Computed values

At the HSE06 + spin-orbit coupling level, hole carriers in lanthanum diphosphide [Cc] shows a Seebeck coefficient at 300 K (doping 1e+18 per cm³) of 445 μV/K, a Seebeck coefficient at 300 K (doping 1e+19 per cm³) of 252 μV/K, a Seebeck coefficient at 300 K (doping 1e+20 per cm³) of 97 μV/K and a Seebeck coefficient at 300 K (doping 1e+21 per cm³) of 35 μV/K.